DFT results

crystal  symmetry  functional  density [g/cm³]  mean distance to the nearest neighbour [Å]  lattice constant a [Å]  lattice constant b [Å]  lattice constant c [Å]  mean distance from the Si site to its 4 nearest neighbours [Å]
orthorhombic ordered Si0.125Ge0.875  Pmm2  DFT-LDA  5.084  2.407  3.954  12.96  6.839  2.393